formula; symmetry; case; functional; volume per atom [A^3/atom]
Mg4ScAg5; No. 123; -; GGA-PBEsol; 18.0
Sr2TaNbN2O4; No. 103; at 2.5 GPa; r²SCAN; 13.1